[SevenNet-l3i5 (machine-learned potential)] hexagonal GaVC2 in P63mc, No. 186: lowest zone-center optical phonon frequency (negative if imaginary) = 61.52 cm^-1